Simulation summary

- clean W(110) surface, reaction [C2H5S]* + MoCl5 → Cl* + [C2H5S]MoCl4 at a full inhibitor layer of ethanethiol (bound by EtSH → C2H5S* + ½ H2; 6.1 per nm²), 1.48 nm² cell, gas at 10 Pa: transition-state theory on optB88-vdW//r2SCAN+rVV10 (remark: not checked against measurements; each molecule is taken to wait as the bound ion; with estimated vibrations) log10 of the rate constant of the reverse reaction in s⁻¹ at 400 °C 11.8, log10 of the reactive sticking coefficient at 400 °C -12.1